Calculated properties

At the ωB97M-V without VV10//ωB97X-D3(BJ) level, gaseous B(CF3) (name: (trifluoromethyl)boron) (remark: not checked against measurements) shows an average static electronic dipole polarizability of 5.25 Å³.
According to ωB97M-V without VV10//ωB97X-D3(BJ), gaseous GaMe(OH2) (name: aqua(methyl)gallium) (remark: not checked against measurements) has an average static electronic dipole polarizability of 9.95 Å³.